compound  case  theory  remark  Rh 3d5/2 core-level binding energy relative to EF (calibrated against one experimental peak) [eV]  ΔBE(Rh 3d5/2) vs. the substrate peak [eV]
pristine rhodium (111) substrate  surface Rh atom (bonded to 9 Rh, and to N of the adsorbate; 0.1 Å above the adsorbate-free surface's top heavy atom; one of 4 alike) beside the adsorbed product of the step N2H4 → NH2* + NH2* (N2H4 dissociates at its N-N bond), adsorbate coverage of 1.01 per nm²  PBEsol ΔSCF on r2SCAN+rVV10 geometries  the product may have lower forms  307.12  -0.09